Calculations on Fe on Si's site in diamond cubic Si in Fd-3m (charge -1, 1 unpaired electron, no free-carrier scattering, 1e20 defects/cm³) with r²SCAN + T-matrix and Boltzmann transport (remark: this method missed its lab check on dopants that give free carriers; leaves out scattering by the defect's spin or reorientation; rough, as its electronic state depends on the k-points) yield a κL reduction at 300 K of 75 % and a Δ(1/κ) at 300 K of 18 m K/kW.
With r²SCAN + T-matrix and Boltzmann transport, we obtain for a palladium dopant on a carbon site (PdC) in 4H-SiC (4H polytype, hexagonal (h) C site, charge +2, no free-carrier scattering, 1e20 defects/cm³, averaged over directions) (remark: this method missed its lab check on dopants that give free carriers; the defect's scattering is probably a little low) a κL reduction at 300 K of 64 % and a Δ(1/κ) at 300 K of 4.1 m K/kW.
Calculations on P on Ga's site in α-Ga2O3 in R-3c (charge +2, no free-carrier scattering, 1e20 defects/cm³, averaged over directions) with HSE06 (partly with r²SCAN force constants) + T-matrix and Boltzmann transport (remark: the same calculation in r2SCAN missed its lab check on dopants that give free carriers; the defect's scattering is probably a little low) yield a κL reduction at 300 K of 8.5 % and a Δ(1/κ) at 300 K of 6.4 m K/kW.
With HSE06 (partly with r²SCAN force constants) + T-matrix and Boltzmann transport, we obtain for an aluminum interstitial defect (Al_i) in zinc blende InP (charge +3, no free-carrier scattering, 1e20 defects/cm³) (remark: the same calculation in r2SCAN missed its lab check on dopants that give free carriers; the defect's scattering is probably a little low) a κL reduction at 300 K of 66 % and a Δ(1/κ) at 300 K of 27 m K/kW.
With r²SCAN + T-matrix and Boltzmann transport, we obtain for a lanthanum dopant on a boron site (LaB) in zinc blende BP (neutral, La relaxed off the site, 1e20 defects/cm³) (remark: this method missed its lab check; rough, as an atom is too loosely held to be harmonic) a κL reduction at 300 K of 81 % and a Δ(1/κ) at 300 K of 8.8 m K/kW.
Calculations on a fluorine interstitial defect (F_i) in zinc blende GaAs (charge -1, no free-carrier scattering, 1e20 defects/cm³) with r²SCAN + T-matrix and Boltzmann transport (remark: this method missed its lab check on dopants that give free carriers; the defect's scattering is probably a little low) yield a κL reduction at 300 K of 43 % and a Δ(1/κ) at 300 K of 18 m K/kW.
Calculations on a nickel dopant on a magnesium site (NiMg) in B1 MgO (charge +2, no free-carrier scattering, 1e20 defects/cm³) with PBEsol (partly with r²SCAN force constants) + T-matrix and Boltzmann transport (remark: the same calculation in r2SCAN missed its lab check on dopants that give free carriers; the defect's scattering is probably a little low) yield a κL reduction at 300 K of 19 % and a Δ(1/κ) at 300 K of 4.4 m K/kW.
With r²SCAN + T-matrix and Boltzmann transport, we obtain for a silver dopant on an aluminum site (AgAl) in wurtzite AlN in P6_3mc, hexagonal (charge -2, no free-carrier scattering, 1e20 defects/cm³, averaged over directions) (remark: this method missed its lab check on dopants that give free carriers; the defect's scattering is probably a little low) a κL reduction at 300 K of 66 % and a Δ(1/κ) at 300 K of 5.6 m K/kW.
Calculations on Cr on Si's site in zinc-blende GeSi in F-43m (ordered model, neutral, 2 unpaired electrons, 1e20 defects/cm³) with PBEsol (partly with r²SCAN force constants) + T-matrix and Boltzmann transport (remark: the same calculation in r2SCAN missed its lab check; leaves out scattering by the defect's spin or reorientation; from a small supercell, whose images affect the defect strongly; the real, disordered material conducts heat much less well) yield a κL reduction at 300 K of 58 % and a Δ(1/κ) at 300 K of 13 m K/kW.
Calculations on an oxygen dopant on an arsenic site (OAs) in zinc blende AlAs in F-43m, cubic (charge +1, O relaxed off the site, no free-carrier scattering, 1e20 defects/cm³) with r²SCAN + T-matrix and Boltzmann transport (remark: this method missed its lab check on dopants that give free carriers; the defect's scattering is probably a little low) yield a κL reduction at 300 K of 67 % and a Δ(1/κ) at 300 K of 21 m K/kW.
Calculations on a tantalum dopant on a boron site (TaB) in c-BN (charge +2, no free-carrier scattering, 1e20 defects/cm³) with r²SCAN + T-matrix and Boltzmann transport (remark: this method missed its lab check on dopants that give free carriers; the defect's scattering is probably a little low) yield a κL reduction at 300 K of 71 % and a Δ(1/κ) at 300 K of 2.9 m K/kW.
Calculations on a chromium dopant on an indium site (CrIn) in ZnInGaO4 in R3m, rhombohedral (ordered model, neutral, 3 unpaired electrons, 1e20 defects/cm³, averaged over directions) with PBEsol (partly with r²SCAN force constants) + T-matrix and Boltzmann transport (remark: the same calculation in r2SCAN missed its lab check; leaves out scattering by the defect's spin or reorientation; the real, disordered material conducts heat much less well; probably a little high, from the phonon mesh) yield a κL reduction at 300 K of 6.2 % and a Δ(1/κ) at 300 K of 2.9 m K/kW.
Calculations on an arsenic dopant on a silicon site (AsSi) in beta-Si3N4 (charge -1, As relaxed off the site, like an interstitial beside a vacancy, no free-carrier scattering, 1e20 defects/cm³, averaged over directions) with r²SCAN + T-matrix and Boltzmann transport (remark: this method missed its lab check on dopants that give free carriers; the defect's scattering is probably a little low; may not be converged in the phonon mesh; this method makes the pure crystal's conductivity far too high; a defect's relative effect may be much too large) yield a κL reduction at 300 K of 60 %.
With HSE06 (partly with r²SCAN force constants) + T-matrix and Boltzmann transport, we obtain for a substitutional magnesium impurity (MgC) in diamond (C) (charge -2, no free-carrier scattering, 1e20 defects/cm³) (remark: the same calculation in r2SCAN missed its lab check on dopants that give free carriers; from a small supercell, whose images affect the defect strongly) a κL reduction at 300 K of 72 % and a Δ(1/κ) at 300 K of 0.98 m K/kW.
With HSE06 (partly with r²SCAN force constants) + T-matrix and Boltzmann transport, we obtain for Na on Al's site in α-Al2O3 in R-3c (charge -2, no free-carrier scattering, 1e20 defects/cm³, averaged over directions) (remark: the same calculation in r2SCAN missed its lab check on dopants that give free carriers; the defect's scattering is probably a little low) a κL reduction at 300 K of 14 % and a Δ(1/κ) at 300 K of 4.2 m K/kW.
Calculations on a germanium dopant on a boron site (GeB) in cubic BAs in F-43m, cubic (charge +1, no free-carrier scattering, 1e20 defects/cm³) with HSE06 (partly with r²SCAN force constants) + T-matrix and Boltzmann transport (remark: the same calculation in r2SCAN missed its lab check on dopants that give free carriers; from a small supercell, whose images affect the defect strongly) yield a κL reduction at 300 K of 87 % and a Δ(1/κ) at 300 K of 4.3 m K/kW.
With r²SCAN + T-matrix and Boltzmann transport, we obtain for an arsenic dopant on an oxygen site (AsO) in B4 ZnO (charge -1, no free-carrier scattering, 1e20 defects/cm³, averaged over directions) (remark: this method missed its lab check on dopants that give free carriers; the defect's scattering is probably a little low) a κL reduction at 300 K of 42 % and a Δ(1/κ) at 300 K of 15 m K/kW.
Calculations on a substitutional silicon impurity (SiGe) in Ge-I (neutral, 1e20 defects/cm³) with r²SCAN + T-matrix and Boltzmann transport (remark: this method missed its lab check) yield a κL reduction at 300 K of 12 % and a Δ(1/κ) at 300 K of 2.2 m K/kW.
With HSE06 (partly with r²SCAN force constants) + T-matrix and Boltzmann transport, we obtain for a potassium dopant on an indium site (KIn) in bixbyite In2O3 (S6-symmetric In site, charge -2, no free-carrier scattering, 1e20 defects/cm³) (remark: the same calculation in r2SCAN missed its lab check on dopants that give free carriers; the defect's scattering is probably a little low) a κL reduction at 300 K of 11 % and a Δ(1/κ) at 300 K of 9.3 m K/kW.
With PBEsol (partly with r²SCAN force constants) + T-matrix and Boltzmann transport, we obtain for a silicon dopant on an antimony site (SiSb) in B3 AlSb (charge -1, no free-carrier scattering, 1e20 defects/cm³) (remark: the same calculation in r2SCAN missed its lab check on dopants that give free carriers; the defect's scattering is probably a little low) a κL reduction at 300 K of 35 % and a Δ(1/κ) at 300 K of 13 m K/kW.